crystal; symmetry; system; method; result; lab value
BaSrSb₃; Pnna, No. 52; -; r2SCAN+rVV10; "calculated density 5.65 g/cc; energy above the convex hull of competing phases 38 meV atom⁻¹; crystal binding energy relative to isolated atoms 3.49 eV atom⁻¹; total DOS at the Fermi energy 0.30 per eV per atom"; -
Ti₂CN; R3̄m, No. 166; -; r2SCAN; "calculated density 5.16 g/cc; energy above the convex hull of competing phases 8 meV atom⁻¹; crystal binding energy relative to isolated atoms 6.94 eV atom⁻¹; total DOS at the Fermi energy 0.33 per eV per atom"; -
ZrCo₂; Fd3̄m, No. 227; -; PBEsol; "calculated density 8.82 g/cc; energy above the convex hull of competing phases -52 meV atom⁻¹; total DOS at the Fermi energy 1.26 per eV per atom"; density 8.46 g/cm³
Sr₃Ga₂P₄; C2/c, No. 15; -; r2SCAN+rVV10; "calculated density 3.94 g/cc; energy above the convex hull of competing phases -15 meV atom⁻¹; crystal binding energy relative to isolated atoms 3.96 eV atom⁻¹"; density 3.931 g/cm³ (monoclinic, single crystal, 200 K, X-ray density)
CuZr4Se8; F-43m; -; r2SCAN; "calculated density 5.47 g/cc; energy above the convex hull of competing phases 25 meV atom⁻¹; crystal binding energy relative to isolated atoms 5.04 eV atom⁻¹; total DOS at the Fermi energy 0.31 per eV per atom"; -
CaTi3O; Cmcm; -; PBEsol; "calculated density 3.66 g/cc; energy above the convex hull of competing phases 267 meV atom⁻¹; total DOS at the Fermi energy 0.77 per eV per atom"; -
Y₃C; C2/m, No. 12; -; optB86b-vdW; "calculated density 4.65 g/cc; energy above the convex hull of competing phases 46 meV atom⁻¹; total DOS at the Fermi energy 1.44 per eV per atom"; -
BiTi₂O₆; P3̄1m, No. 162; -; r2SCAN; "calculated density 6.23 g/cc; energy above the convex hull of competing phases 31 meV atom⁻¹; crystal binding energy relative to isolated atoms 5.76 eV atom⁻¹"; -
Y₃VO₆; Cmc2₁, No. 36; -; r2SCAN; "calculated density 5.13 g/cc; energy above the convex hull of competing phases 69 meV atom⁻¹; crystal binding energy relative to isolated atoms 6.92 eV atom⁻¹"; -
Ni₃PtGe₄; P2₁/m, No. 11; -; r2SCAN; "calculated density 9.74 g/cc; energy above the convex hull of competing phases 4 meV atom⁻¹; crystal binding energy relative to isolated atoms 4.71 eV atom⁻¹; total DOS at the Fermi energy 0.33 per eV per atom"; -
EuGaSi; P6̄m2, No. 187; -; r2SCAN; "calculated density 6.27 g/cc; energy above the convex hull of competing phases -7 meV atom⁻¹; crystal binding energy relative to isolated atoms 3.87 eV atom⁻¹; total DOS at the Fermi energy 0.50 per eV per atom"; -
Ba₂₄Sr₇CaO₃₂; R3m, No. 160; -; r2SCAN0; "calculated density 5.75 g/cc; energy above the convex hull of competing phases 46 meV atom⁻¹"; -
Zr₄PbC₂; Cmcm, No. 63; -; r2SCAN+rVV10; "calculated density 8.09 g/cc; energy above the convex hull of competing phases 88 meV atom⁻¹; crystal binding energy relative to isolated atoms 6.79 eV atom⁻¹; total DOS at the Fermi energy 0.38 per eV per atom"; -
Ca₃MgIn₂; Cmmm, No. 65; -; r2SCAN; "calculated density 3.57 g/cc; energy above the convex hull of competing phases 14 meV atom⁻¹; crystal binding energy relative to isolated atoms 2.56 eV atom⁻¹; total DOS at the Fermi energy 0.53 per eV per atom"; -
K2NiF4-type Sr₂TiO₄; -; -; r2SCAN+U+rVV10; "calculated density 5.05 g/cc; energy above the convex hull of competing phases -10 meV atom⁻¹"; density 4.7 g/cm³
Ag₂CdSiTeS₃; Cm, No. 8; -; r2SCAN; "calculated density 4.97 g/cc; energy above the convex hull of competing phases 72 meV atom⁻¹; crystal binding energy relative to isolated atoms 3.29 eV atom⁻¹"; -
Sm₃Co₂Ge₇; Cmmm, No. 65; -; r2SCAN; "calculated density 7.98 g/cc; energy above the convex hull of competing phases 11 meV atom⁻¹; total DOS at the Fermi energy 0.52 per eV per atom"; -
garnet-type Li₃Nd₃Te₂O₁₂; -; -; r2SCAN; "calculated density 6.00 g/cc; energy above the convex hull of competing phases -44 meV atom⁻¹"; -
MnSnF₄; P1̄, No. 2; -; r2SCAN+U; "calculated density 4.73 g/cc; energy above the convex hull of competing phases 18 meV atom⁻¹"; -
TaBeB; P6̄m2, No. 187; -; r2SCAN; "calculated density 11.24 g/cc; energy above the convex hull of competing phases -82 meV atom⁻¹; total DOS at the Fermi energy 0.06 per eV per atom"; -
Mg2CdZn2S5; Cm; -; r2SCAN+rVV10; "calculated density 3.47 g/cc; energy above the convex hull of competing phases 30 meV atom⁻¹; crystal binding energy relative to isolated atoms 3.56 eV atom⁻¹"; -
Hf₁₈SiC₁₂O₅; Cm, No. 8; ISPIN = 1; r2SCAN; "calculated density 12.60 g/cc; crystal binding energy relative to isolated atoms 7.79 eV atom⁻¹; total DOS at the Fermi energy 0.199 per eV per atom"; -
CsPd₅As₃; Cmcm, No. 63; -; r2SCAN; "calculated density 8.25 g/cc; energy above the convex hull of competing phases 23 meV atom⁻¹; crystal binding energy relative to isolated atoms 3.76 eV atom⁻¹; total DOS at the Fermi energy 0.46 per eV per atom"; -
PbNb6Te8; P-3; -; r2SCAN+rVV10; "calculated density 8.15 g/cc; energy above the convex hull of competing phases 23 meV atom⁻¹; crystal binding energy relative to isolated atoms 4.76 eV atom⁻¹; total DOS at the Fermi energy 0.24 per eV per atom"; -